Simulation summary

| formula | case | method | remark | energy of reaction of ½F2 with the oxygen vacancy of charge 0 to give a filled site of charge +1 (Fermi level at the bottom of the conduction band, negative if energetically favourable) [eV] | energy of reaction of ½F2 with the oxygen vacancy of charge +2 to give a filled site of charge +1 (Fermi level at the bottom of the conduction band, negative if energetically favourable) [eV] |
|---|---|---|---|---|---|
| F on O's site in amorphous InGaZnO4 of low density (5.24 g/cm³) | at an O site originally bonded to Ga at 1.86 Å, Ga at 1.88 Å, Zn at 2.04 Å | DD-PBE0 | a learned potential made the glass; not checked against measurements; one site in one model | -4.33 | -4.89 |